DFT results

AlHfLiPt in F-43m / RPA@r2SCAN / heat of formation: -0.90 eV/atom
CsLiCdS2 in P3m1 / DFT (LDA) / heat of formation: -1.13 eV/atom
Nb<sub>2</sub>O<sub>6</sub>Sr in C2/m / DFT-HSE06 / heat of formation: -3.03 eV/atom
AuBiCaSr in F-43m / DFT-r2SCAN / heat of formation: -0.94 eV/atom
C<sub>2</sub>InTi<sub>3</sub> MAX phase / DFT-HSE06 / heat of formation: -0.93 eV/atom
Al<sub>3</sub>V<sub>2</sub> in C2/m / DFT-PBEsol / heat of formation: -0.23 eV/atom
Cu<sub>2</sub>NaPSe<sub>4</sub> in I-42m / vdW-DF-cx / heat of formation: -0.25 eV/atom
CsO<sub>4</sub>RbY<sub>2</sub> in P-6m2 / DFT-r2SCAN / heat of formation: -2.93 eV/atom
La<sub>2</sub>SbSe in P4/mmm / optPBE-vdW / heat of formation: -1.67 eV/atom
Zn7Sb in P-6m2 / r2SCAN+SOC / heat of formation: 0.17 eV/atom
Ca<sub>2</sub>N<sub>3</sub>Ta in C2/c / DFT-HSE06 / heat of formation: -1.30 eV/atom
Cd<sub>4</sub>MgSe<sub>2</sub>Te<sub>3</sub> in R3m / DFT (LDA) / heat of formation: -0.51 eV/atom
Al<sub>3</sub>Ni<sub>4</sub>Zn in P4/mmm / DFT (LDA) / heat of formation: -0.61 eV/atom
B<sub>2</sub>TaTi in Amm2 / vdW-DF-cx / heat of formation: -0.89 eV/atom
AsFe<sub>4</sub>P in Imma / DFT-r2SCAN (remark: not the ground state; doubtful) / heat of formation: -0.09 eV/atom
GeIrNiSi in Pmc2<sub>1</sub> / r2SCAN+rVV10 / heat of formation: -0.42 eV/atom
HfTe in P6<sub>3</sub>mc / DFT-r2SCAN / heat of formation: -0.25 eV/atom
GePPd<sub>5</sub> in P4/mmm / SevenNet-0 (machine-learned potential) / heat of formation: -0.48 eV/atom
GeRu<sub>2</sub>Si in Fm-3m / DFT-r2SCAN / heat of formation: -0.41 eV/atom
AlAu<sub>2</sub>In in P4/mmm / optB86b-vdW (remark: doubtful: it includes the strain energy of another functional's geometry) / heat of formation: -0.11 eV/atom
Au<sub>2</sub>CdI<sub>4</sub> in P-42m / PET-OMat-S (machine-learned potential) / heat of formation: -0.35 eV/atom
Cu₂TlBSe₄ in I4̄, #82 / SevenNet-l3i5+D3(BJ) (machine-learned potential) / heat of formation: -0.12 eV/atom
CaMn2As2 in P21/m / PET-OMat-S (machine-learned potential) / heat of formation: -0.51 eV/atom
MoPdZr<sub>2</sub> in Fm-3m / MS2 / heat of formation: -0.37 eV/atom